Calculated properties

Ta (elemental tantalum) (Im-3m), randomly distributed Si_Ta substitutional defects, defect-to-lattice-site ratio 3.0:100 | LDA on PBEsol geometries | electronic density of states at the Fermi energy, N(E_F): 1.2 states/(eV atom)
TiC (Fm-3m), randomly placed Si atoms on Ti sites, 5.8 per 100 lattice sites, or 12% of the Ti sites | r2SCAN on PBEsol geometries | electronic density of states at the Fermi energy, N(E_F): 0.13 states/(eV atom)
Al2Lu as a non-crystalline solid, quenched from the melt | PBEsol (remark: a learned potential made the glass) | Fermi-level density of states: 0.55 states/(eV atom) | energy above the Fd-3m crystal: 0.229 eV/atom
NbSi2 (niobium disilicide) (P6222), Nb lattice sites left vacant at random, Nb-site fraction 37%, overall site fraction 12.2/100 | PBEsol | electronic density of states at the Fermi energy, N(E_F): 0.37 states/(eV atom)
HfSi2 (hafnium disilicide) (Cmcm), site-exchange disorder, long-range atomic order 0.76, ordered limit 1, random limit 0 | r2SCAN on PBEsol geometries (remark: the lattice partly rebuilt itself on relaxing) | electronic density of states at the Fermi energy, N(E_F): 0.30 states/(eV atom) | excess energy per atom over the defect-free crystal: 0.233 eV per atom
RuAl (ruthenium monoaluminide) (Pm-3m), Al lattice sites left vacant at random, Al-site fraction 6%, overall site fraction 2.8/100 | r2SCAN on PBEsol geometries (remark: run without spin, though such a defect may be magnetic) | electronic density of states at the Fermi energy, N(E_F): 0.80 states/(eV atom)
CoSi (cobalt monosilicide) (P213), free-standing (100) slab, 1.75 nm thick,, 32 atomic layers, both surfaces Co/Si-terminated and cleaved 0.87 Å above the next Co/Si layer | PBEsol + non-self-consistent spin-orbit coupling on rescaled r2SCAN geometries (remark: functionals differ widely on its moments) | electronic density of states at the Fermi energy, N(E_F): 0.460 states/(eV atom)
Mo2N (dimolybdenum nitride) (I41/amd), unsupported nanowire of diameter 0.55 nm with its axis along [110], made, 12-atom Mo8N4 repeat unit | PBEsol + non-self-consistent spin-orbit coupling on rescaled r2SCAN geometries (remark: partly reconstructed from the ideal cut; functionals differ widely on its moments; its moments gain little, and may vanish with more k-points) | N(E_F) (with broadening, E_F within the gap): 0.387 states/(eV atom)